monoclinic platinum tungsten sulfide PtWS4 [C2/m]; r2SCAN meta-GGA (remark: doubtful: it includes the strain energy of another functional's geometry); E_form -0.39 eV atom⁻¹